Simulation summary

1. MgZnAsI (space group P3m1): PBEsol formation energy per atom -0.41 eV atom⁻¹
2. SnO<sub>2</sub> (space group C222<sub>1</sub>): PBE calculated electronic band gap 1.94 eV; vs experiment: SnO2 (rutile, P42/mnm): band gap 3.54 eV (298 K, direct)
3. AlInSiGeO7 (space group P1): MACE-MPA-0 (machine-learned potential) minimum optical phonon frequency ω<sub>min</sub> at the Γ point (imaginary modes negative) 109.4 cm-1
4. Fe<sub>5</sub>Ni<sub>3</sub> (space group C2), -3% [010] uniaxial strain: PBEsol magnetization M 1.76 μB/atom; vs experiment: unstrained Fe0.625Ni0.375 (alloy): saturation moment per atom 1.914 μB (2 K, mean moment, mainly fcc)